Calculated properties

## IrSi [No. 62], P at a vacancy trap on the Ir sublattice, P with 5 Ir neighbors, one Si vacates its site to form the antisite Si_Ir
r2SCAN results
P Bader charge: 0.22 e
volume of the P atom's Bader basin: 12.5 Å³

## gaseous Co(MeCp)(chd), name: (1,3-cyclohexadiene)(methylcyclopentadienyl)cobalt
binary-encounter-Bethe (BEB) theory on Hartree-Fock orbitals with an ωB97M-V threshold results
remark: not checked against measurements; its ionization threshold is unsure
total electron-impact ionization cross section Q_ion(8 eV): 0.204 Å²
total electron-impact ionization cross section Q_ion(10 eV): 1.05 Å²
total electron-impact ionization cross section Q_ion(12 eV): 2.33 Å²
total electron-impact ionization cross section Q_ion(15 eV): 4.81 Å²
total electron-impact ionization cross section Q_ion(20 eV): 10.3 Å²
total electron-impact ionization cross section Q_ion(30 eV): 19.1 Å²

## Ga₂O₃ (amorphous), O atom (of a hydroxyl; neighbours Ga at 1.96 Å (which has 5 O), Ga at 2.05 Å (6 O), Ga at 2.14 Å (5 O); H at 0.992 Å; 0.99 Å from the defect) at interstitial H (charge +1; as a hydroxyl; nearest metals Ga at 2.4 Å, Ga at 2.4 Å, Ga at 2.5 Å, Ga at 2.5 Å and Ga at 2.6 Å)
r2SCAN with half a core hole results
remark: such values missed their lab check; a learned potential made the glass
defect-induced shift of the same atom's O K-edge onset: 1.87 eV
change in oxygen K-edge X-ray absorption centroid energy from that of the same atom without the defect: 1.01 eV

## AlN, aluminum-site yttrium adjacent to aluminum-site lithium, lowest-energy configuration for each charge state
r2SCAN results
remark: not checked against measurements
P_min (q = -2, EF at VBM), lowest principal value of the elastic dipole tensor Pij (P > 0 for expansion): 0.0 eV
intermediate principal value of the elastic dipole tensor (positive = expansive) for charge state -2, Fermi level at the VBM: 32.4 eV
most positive principal value of the elastic dipole tensor for charge state -2, Fermi level pinned at the VBM (positive for an expansive defect): 33.6 eV

## W replacing Ti at the Si-terminated 3C-SiC(111)/C54 TiSi₂(001) coincidence interface, Ti-site substitutional, d = 1.0 Å from the interface plane, solute density 1 per 0.59 nm², commensurate at 3:7 surface cells, rotated through 10.7°, SiC lattice strained by 1.6% and 1%, axes labelled so a < b < c
r2SCAN results
remark: not checked against measurements; an idealized interface, with no sites tried inside the SiC
segregation energy relative to a substitutional site in bulk TiSi₂ (negative = favorable segregation): 0.74 eV

## gas-phase reaction Bi(CF3)3 → Bi(CF3)2 + CF3
a collision-limit estimate on r2SCAN-D4//PBE0-D3(BJ) results
remark: not checked against measurements
log₁₀ of the upper-bound high-pressure-limit rate coefficient in s⁻¹ at 200 °C: -0.4

## TaC [No. 225], (110)[11̄0] shear loading, all other σij = 0
r2SCAN results
remark: past the first instability in r2SCAN
minimum eigenvalue of the acoustic tensor at 10.5% shear strain: 129.9 GPa
minimum eigenvalue of the acoustic tensor at 17.5% shear strain: 34.9 GPa

## fully NH-covered TiN(111), with NH on the N sites that continue the bulk lattice, Al atom (in C2H6Al; bonded to 2 C, and to 2 N of the surface) of the adsorbed product of the step N-H* + AlMe3 → N-AlMe2* + CH4, adsorbate coverage of 1.08 per nm²
RPBE ΔSCF on r2SCAN+rVV10 geometries results
remark: not checked against measurements; an idealized termination; the product may have lower forms
core-level Al 2p3/2 binding-energy shift (relative to Al bonded to 3 C in gaseous AlMe3, after adding the adsorbate-free surface's work function): -3.87 eV

## La atom dissolved interstitially in amorphous Hf₄₁Si₁₁N₄₈, initially placed in the largest voids and relaxed, averaged over sites
PBEsol on r2SCAN geometries results
remark: the same calculation in r2SCAN missed its lab check; a learned potential made the glass; single hops understate the barrier to diffusion
lowest barrier for a single hop: 1.85 eV
transition-state solution energy for the easiest hop, relative to bulk lanthanum: 1.10 eV

## amorphous In-Ga-Zn-O (In:Ga:Zn = 1:4:1), O atom (bonded to 2 In and 2 Ga at 1.97 to 2.16 Å), defect-free, melt-quenched sample 3
LAK on r2SCAN geometries results
remark: such values missed their lab check; a learned potential made the glass
oxygen-17 quadrupolar coupling C_Q: -2.55 MHz

## metathesis reaction AlF₃ + BBr₃ → AlBrF₂ + BBr₂F in the gas phase
transition-state theory with Eckart tunneling on PBE0-D3(BJ)//ωB97X-D3(BJ) results
remark: not checked against measurements; in ωB97M-V at 300 °C it's limited by collisions, so only an upper bound; overstated, as the saddle lies below the reactants
log₁₀ of the rate coefficient in cm³ molecule⁻¹ s⁻¹ at 100 °C in the high-pressure limit: -9.6
log₁₀ of the rate coefficient in cm³ molecule⁻¹ s⁻¹ at 200 °C in the high-pressure limit: -9.5
log₁₀ of the rate coefficient in cm³ molecule⁻¹ s⁻¹ at 300 °C in the high-pressure limit: -9.5
log₁₀ of the rate coefficient in cm³ molecule⁻¹ s⁻¹ at 400 °C in the high-pressure limit: -9.5

## hydroxylated (101) face of α-cristobalite SiO₂ with 4.9 OH nm⁻² present as single silanols, band of the symmetric Ru-C stretch of CH bonded to two C and Ru (one mode per cell) at the reacting site before the step O-Ru(C5H5)* + H2O → O-Ru(OH)* + CpH (earlier: RuCp2 binds at O-H and loses Cp as CpH), in-plane cell area of 1.6 nm²
rev-vdW-DF2 results
remark: such values missed their lab check in r2SCAN+rVV10; less sure, as it couples to atoms that were held
vibrational frequency in the harmonic approximation: 421 cm-1

## W [Pm-3n], He migration by the interstitial mechanism, under 1 bar of He, as if the solution stayed dilute and no compound formed
PBEsol + harmonic transition-state theory on rescaled r2SCAN geometries and vibrations results
remark: not checked against measurements; rough, as the barrier is comparable to kT
log10 permeability in atoms/(m·s) at 100 °C: -59.1
log10 permeability in atoms/(m·s) at 400 °C: -25.6
log10 permeability in atoms/(m·s) at 800 °C: -10.0

## hydroxylated α-Al2O3(0001), with 5.1 terminal OH and 5.1 bridging OH per nm², intact adsorbed aniline, coverage 0.73 per nm²
r2SCAN on r2SCAN+rVV10 geometries results
remark: at best metastable, as a reacted form is lower; a bond of the surface opens
vacuum level (VL) shift due to the adsorbate, referenced to the adsorbate-free surface: -1.28 eV

## bare Au(111), ordered monolayer of the phosphonic acid C7H9O3P (R-PO(OH)2 → RPO3H* + ½ H2, R = benzyl), 3.92 molecules per nm², 2 per cell
optB88-vdW on rev-vdW-DF2 geometries results
remark: not checked against measurements; without the herringbone reconstruction
ΔE_rxn per molecule (vs uncoated surface + gas, negative if favourable): -0.99 eV

## one additional Cl atom incorporated in an amorphous Mo₂C matrix, results from individual cells averaged
r2SCAN on a learned potential's geometries results
remark: a learned potential made the glass; too high, as those sites weren't relaxed in DFT
median relative energy of the remaining sites above the ground-state site: 3.35 eV

## 4H-SiC [P63mc], Al on Si's site next to Mg on Si's site, 4H polytype, charge -1, spin 1, on the hexagonal site of Si and the quasi-cubic site of Si, about Cs symmetry, nucleus: Mg with 4 C at 2.06 to 2.15 Å, part of the defect, 2.13 Å from the atom with the most spin
r2SCAN on HSE06 geometries results
remark: the isotropic part lacks core polarization
isotropic HFCC of magnesium-25: 3.27 MHz
²⁵Mg axial hyperfine parameter b (A∥ = a + 2b): 1.70 MHz

## CrSi2 [P6222], C40 structure, in tension along [2-1-10], other stresses relaxed
r2SCAN results
remark: not checked against measurements
nominal tensile strain at the stress maximum: 17.5 %

## H_i near the Si₃N₄/GaN interface, both polar faces of GaN, interface 1: Ga-polar GaN (0001) vs. amorphous Si₃N₄, site 1.0 Å inside the Si₃N₄, bonded to 1 N when charged +1, to 1 Si when charged -1, Fermi level at the GaN valence-band top, with respect to H₂ molecules
HISS results
remark: one site in one model; not checked against measurements
E^f (q = +1): -3.10 eV

## tetragonal (P42/nmc) ZrO2 with La on 6.25% of the cation sites, Sc on 6.25% of the cation sites and compensating vacancies on 3.12% of the O sites, stress-free, one quasi-random Zr28La2Sc2O62 cell
PBEsol results
remark: the same calculation in r2SCAN+rVV10 missed its lab check; a more distorted form of the stress-free polar phase is lower; the tetragonal cell is distorted, and is tetragonal only on average
E − E_Pca2_1: -25.4 meV per formula unit

## reaction Ir(MeCp)(cod)* → Ir(cyclo[CCH2CH2CHCHCH2CH2CH])(MeCp)* + H* on Ir(111) precovered with 5.6 CO per nm², 1.61 nm² cell, cod: 1,5-cyclooctadiene
RPBE//rev-vdW-DF2 results
remark: the clean surface's value is doubtful
change in apparent activation energy relative to the clean surface, both measured from the gas phase: 0.41 eV

## R3m InGaZnO₄ with 2.78% of the O atoms replaced by I (1.4×10²¹ cm⁻³), separate Ga and Zn layers, neutral dopants (periodic supercell), site neighbored by 1 Ga and 3 Zn, pristine r2SCAN lattice, spin-orbit coupling excluded
TASK on r2SCAN geometries results
remark: the same calculation in HSE06 missed its lab check
electron optical mass parallel to c for the rigid-band host at equal carrier concentration: 0.557 m₀
optical effective mass perpendicular to the c axis (undoped host, rigid bands, same electron concentration): 0.444 m₀

## AlCo [No. 221], interstitial bromine (Brᵢ) diffusion, HBr and H₂ partial pressures of 1 bar each, dilute-solution approximation, compound formation neglected
r2SCAN + harmonic transition-state theory results
remark: not checked against measurements; run without spin, though r2SCAN would give the crystal moments; the small cell strains the interstitial, raising its energy; the small cell strains the saddle, raising its energy
log10 permeability in atoms/(m·s) at 100 °C: -139.7
log10 permeability in atoms/(m·s) at 400 °C: -69.9
log10 permeability in atoms/(m·s) at 800 °C: -37.5

## La on Ru's site in amorphous Ru50Zr50, mean over sites
PBEsol on r2SCAN geometries results
remark: not checked against measurements; a learned potential made the glass; some hops differ from the host atom's; only 2 sites gave a value; sites were chosen for an easy hop of the host's atom
vacancy binding energy, Eb, with a neighbouring Ru vacancy (positive if attractive): 0.48 eV